Mg4LaIr2 in P42/mnm, (100) surface, 12.6 Å film
functional: vdW-DF-C09
work function: 3.48 eV

NiTeS, neutral Ni vacancy defect (v_Ni) in a sheet, 36-atom supercell, referenced to the pure elements
functional: DFT-PBEsol
formation energy: 1.19 eV

Pt2Te in P63/mmc, I incorporated on the Te sublattice (I_Te), sublattice concentration 1/8
functional: DFT-PBEsol
density of states within about 0.4 eV of the Fermi level: 0.486 states/eV per atom

Al2GaPSb2(010) surface in Cm, 6.3 Å thick film
functional: hybrid DFT (HSE06)
mean distance to the nearest neighbour: 2.454 Å
distance between the film's outermost nuclei: 4.811 Å
shortest distance between two atoms: 2.320 Å

Y3CuZn2 in P4/mmm, (101) surface, 13.2 Å film
functional: PET-OMAD-S (machine-learned potential)
surface energy: 1.24 J/m2

AlB2-type niobium diboride
functional: PBEsol+DMFT
largest lasting moment of a d shell in the paramagnet: 0.079 μB
largest instantaneous moment of a d shell: 1.678 μB

AlGa3N3P in R3m
functional: PET-MAD-S 1.6+D3(BJ) (machine-learned potential)
formation energy: -0.64 eV/atom

Ruddlesden-Popper Ba2SnO4 in I4/mmm
functional: MS1
theoretical band gap: 3.38 eV

NbHf4C5 in C2/m, neutral Hf vacancy defect (v_Hf) (site 2 of 2), 30-atom supercell, referenced to the pure elements
functional: hybrid DFT (HSE06)
remark: doubtful: it includes the strain energy of another functional's geometry
formation energy: 9.16 eV

PbLi2GeS2Se2 in P2
functional: DFT-PBEsol
density: 4.913 g/cm³
mean distance to the nearest neighbour: 2.422 Å
lattice constant a: 6.697 Å
lattice constant b: 6.701 Å
lattice constant c: 7.769 Å
β of the conventional cell: 90.06 °

AcLi2RbSb2 in C2/m
functional: hybrid DFT (HSE06)
volume: 32.0 Å³/atom

BiGaO3 in R-3
functional: DD-RSH-CAM
theoretical widest gap near the Fermi level: 5.254 eV
theoretical gap between filled and empty levels: 5.254 eV

CuInAl4O8 in F-43m, neutral Al-on-In antisite, 56-atom cell
functional: hybrid DFT (HSE06)
remark: doubtful
theoretical widest gap near the Fermi level: 1.595 eV

Nb in Fd-3m, (111) surface, 15.4 Å film
functional: vdW-DF2
remark: doubtful: it includes the strain energy of another functional's geometry
surface energy: 2.04 J/m2
observed: Nb (Im-3m): mean surface energy = 2.1 J/m² (high temperature, near melting point)

TiCr2Ag2Se6(10-10) surface in P-31m, 16.3 Å thick film
functional: hybrid DFT (HSE06)
ionization potential: 5.33 eV

RhLa2Si3 in P6/mmm, Al incorporated on the Si sublattice (Al_Si), sublattice concentration 1/12
functional: DFT (r2SCAN)
lattice constant a: 8.345 Å
lattice constant c: 4.360 Å
mean distance from the doped site to its 3 nearest neighbours: 2.449 Å
change in volume per atom: 0.897 %

Bi3ScBa4O12 in Im-3m, Fe incorporated on the Bi sublattice (Fe_Bi), sublattice concentration 1/6
functional: DFT (r2SCAN)
substitution energy: -1.47 eV

Ga2La5(001) surface in C2/c, 8.7 Å thick film
functional: hybrid DFT (HSE06)
work function: 2.69 eV

HfRb4Te4(110) surface in I-42m, 20.9 Å thick film
functional: hybrid DFT (HSE06)
ionization potential: 4.63 eV

GaY4AsS2 in P2/m, Cl incorporated on the S sublattice (Cl_S) (site 2 of 2), sublattice concentration 1/8
functional: hybrid DFT (HSE06)
substitution energy: 1.30 eV

InNiRhMg in F-43m, neutral Mg vacancy defect (v_Mg), simulation box of 32 atoms
functional: DFT-PBEsol
density of states within about 0.4 eV of the Fermi level: 0.436 states/eV per atom

TaYN2O in Pmc21
functional: DFT (r2SCAN)
formation energy: -2.23 eV/atom

BaV3O8 in P21/m, S substituting for O (site 3 of 6), 1 in 32
functional: DFT (r2SCAN)
lattice constant a: 7.587 Å
lattice constant b: 5.542 Å
lattice constant c: 8.389 Å
mean distance from the doped site to its 2 nearest neighbours: 2.179 Å
change in volume per atom: 3.571 %

RbLiPdF6 in P312, (11-20) surface, 7.9 Å film
functional: hybrid DFT (HSE06)
theoretical band gap: 0.85 eV

TaCr3Ag2S8 in R-3m, neutral Ag vacancy defect (v_Ag), simulation box of 28 atoms
functional: hybrid DFT (HSE06)
net spin moment of the cell: 17.11 μB
largest spin moment on one atom: 2.958 μB

Sn3Ge2SiN8 in Cm, neutral Ge-on-Sn antisite (Ge_Sn) (4-fold site), 28-atom supercell, referenced to the pure elements
functional: rMS-RPBEl
remark: doubtful: it includes the strain energy of another functional's geometry
formation energy: -0.56 eV

YZnAsO in R-3m, (11-20) surface, 7.8 Å film
functional: DFT (LDA)
ionization potential: 4.30 eV

RuNa4H6 in R-3c
functional: DFT (r2SCAN)
lattice constant a: 9.043 Å
lattice constant c: 11.26 Å

tin disulfide in R-3m, Cr incorporated on the Sn sublattice (Cr_Sn) (site 1 of 2), sublattice concentration 1/12
functional: PBEsol+DMFT
largest lasting moment of a d shell in the paramagnet: 3.099 μB
largest instantaneous moment of a d shell: 3.337 μB

Ag3Nb4 in P6/mmm
functional: PET-OMat-S (machine-learned potential)
formation energy: 0.34 eV/atom

Nb2PdTe6, Ir incorporated on the Nb sublattice (Ir_Nb) in a sheet, sublattice concentration 1/6
functional: DFT (r2SCAN)
lattice constant a: 3.604 Å
lattice constant b: 20.40 Å
height between the outermost atoms: 4.308 Å
mean distance from the doped site to its 7 nearest neighbours: 2.747 Å
change in area per atom: 0.603 %

Mo3Ti(110) surface in Fm-3m, 8.8 Å thick film
functional: hybrid DFT (HSE06)
remark: doubtful: it includes the strain energy of another functional's geometry
surface energy: 2.82 J/m2